At the r2SCAN+rVV10 level, K₈HC₁₃O(OH)₇ (P1̄) shows a formation energy with respect to competing phases of 50 meV atom⁻¹.